With r2SCAN meta-GGA, we obtain for hydrogen-occupied oxygen vacancy (one H) in a-In-Sn-Zn-O, metal atomic ratio In:Sn:Zn = 4:1:1 (q = -1, H–Zn = 1.65 Å, H–In = 2.05 Å, nearest O at 2.69 Å from H) (remark: a learned potential made the glass; this method's wavenumbers just missed their lab check) a highest harmonic vibrational frequency of H of 1441 cm^-1 and a net Bader charge of H of -0.47 e.
Calculations on the Na-Na pair (NaMg–NaMg) in MgO in Fm3̄m (most favourable atomic arrangement for each defect charge) with HSEsol (remark: the pair may not be bound; not checked against measurements) yield a double acceptor level (-1/-2) above E_v of 0.94 eV, a pressure coefficient of ε(-1/-2) − E_V of 8 meV/GPa and a pressure derivative of the (-1/-2) level depth below the conduction-band minimum of 55 meV/GPa.
With RPBE//rev-vdW-DF2, we obtain for the reaction Co(iPr-amd)* + H* → Co* + HiPr-amd* on Co/Si-terminated CoSi2(110) (HiPr-amd: N,N'-diisopropylacetamidine, iPr-amd: N,N'-diisopropylacetamidinate) (remark: this method puts whole depositions too far uphill) a reaction energy at infinite separation of the adsorbed species of -0.08 eV.
With r2SCAN meta-GGA, we obtain for a Zn atom (bonded to 4 O; to 5 O without the defect; 2.47 Å from the defect) at an O vacancy holding two H (charge +2; as one H on metal and a hydroxyl; the missing O was bonded to 4 In; nearest metals In at 2.1 Å, In at 2.3 Å, In at 2.3 Å, In at 2.6 Å and Ga at 3.5 Å) in amorphous In-Ga-Zn oxide (In:Ga:Zn = 3:1:2) (remark: not checked against measurements; a learned potential made the glass; without the cell's charged background, about 0.2 eV higher per unit of positive charge; with the core hole its sign may differ) a Zn 1s binding energy shift without final-state effects, relative to the Zn average in the defect-free film of 0.29 eV and a change in the atom's initial-state Zn 1s binding energy on introducing the defect of 0.32 eV.
Calculations on PH3 adsorbed on β-Si3N4(10-10) with 4.5 NH2 and 4.5 NH per nm² (coverage 0.76 per nm², intact) with r2SCAN+rVV10 yield a slab deformation energy of 0.02 eV, a deformation energy of the adsorbate of 0.00 eV, an interaction energy of adsorbate and substrate frozen in their adsorbed geometries of -0.34 eV, a nonlocal dispersion contribution to the adsorption energy of -0.17 eV, a ΔZPE_ads of 0.04 eV and a highest-frequency harmonic mode of the adsorbate of 2398 cm^-1.
Calculations on the elementary step CHCHCHC* → C₂H₂* + CHC* over Si/Ti-terminated C54-TiSi₂(131) with lattice axes ordered a < b < c with r2SCAN+rVV10//rev-vdW-DF2 (remark: the same calculation in rev-vdW-DF2 missed its lab check) yield an energy barrier for the surface reaction from the adsorbed initial state of 1.94 eV.
Calculations on Ta on Zr's site next to Y on Zr's site in monoclinic ZrO2 in P21/c (charge +1, spin 1/2, about C1 symmetry, nucleus: O with 1 Ta at 1.91 Å, 1 Zr at 2.22 Å and 1 Y at 2.23 Å, 2.86 Å from the atom with the most spin) with r2SCAN on HSE06 geometries yield an oxygen-17 quadrupole coupling constant (QCC) of 0.81 MHz and an atomic spin population (Voronoi partitioning) of 0.039 electrons.
With RPBE on rescaled r2SCAN geometries, we obtain for the F-O pair (F off-centre on a vacant Si site and O off-centre on a vacant Ni site) in NiSi in Pnma (MnP type structure, 96-site supercell, 2.45 Å apart, on lattice sites 2.31 Å apart, sharing no host neighbours, F beside 3 Ni, O beside 2 Si) (remark: not checked against measurements; may include binding to the vacancies beside the guests; the interaction reaches far, so further shells and periodic images may matter) an E_bind (> 0 attractive, < 0 repulsive) of 0.675 eV.
With RPBE//r2SCAN+rVV10, we obtain for the reaction O-VO(OiPr)2* + H2O + H2O → O-VO(OH)(OiPr)* + iPrOH + H2O (co-reactant's ligand exchange; following O-H* + VO(OiPr)3 → O-VO(OiPr)2* + iPrOH; the grafted V is bonded to one O of the surface) on α-cristobalite SiO2(101) with 4.9 single silanols per nm² (1.63 nm² cell) (remark: not checked against measurements) a ΔE_coads, both molecules before reaction, negative means bound of -0.70 eV, a reaction energy after desorption of the gaseous product, relative to the separated reactants of 0.06 eV, an E_rxn at the most stable site found (separated products vs. separated reactants) of 0.10 eV, a ΔE_rxn from the separated reactants to the adsorbed products, prior to desorption of 0.30 eV and a total E_des of the two product gases of -0.24 eV.
Calculations on an O atom (neighbours In at 2.02 Å (which has 5 O), In at 2.13 Å (5 O), In at 2.15 Å (5 O); 3.08 Å from the defect) at interstitial H (charge -1; as H on metal; nearest metals Zn at 1.8 Å, In at 1.8 Å, Zn at 3.2 Å, Ga at 3.4 Å and Ga at 3.7 Å) in amorphous In-Ga-Zn-O (In:Ga:Zn = 4:1:1) with HSE06 on r2SCAN geometries (remark: such values missed their lab check; a learned potential made the glass; usually not the lowest form at this charge; includes a lasting rearrangement of the glass) yield a C_Q(¹⁷O) of 5.96 MHz and a quadrupolar asymmetry of 0.29.
With r2SCAN meta-GGA, we obtain for an In atom (bonded to 6 O; 3.53 Å from the defect) at an O vacancy holding two H (charge 0; as two H on metals; the missing O was bonded to 4 In; nearest metals In at 2.1 Å, In at 2.2 Å, In at 2.4 Å, In at 2.6 Å and In at 3.8 Å) in amorphous In-Ga-Zn-O (In:Ga:Zn = 3:1:1) (remark: such values missed their lab check, which had only other elements; a learned potential made the glass; the structure isn't a minimum in HSE06) a C_Q (e²qQ/h) of ¹¹⁵In of 254 MHz and a quadrupolar asymmetry of 0.87.
With LAK ΔSCF on r2SCAN geometries, we obtain for an In atom (neighbours O at 2.03, 2.05, 2.05 and 2.10 Å; nearest metal Zn at 2.95 Å) in amorphous In-Zn-O with In:Zn = 1:5 (melt-quench model no. 6, without defects) (remark: not checked against measurements; a learned potential made the glass) a ΔBE(In 3d) relative to the In mean in the defect-free film of 0.34 eV.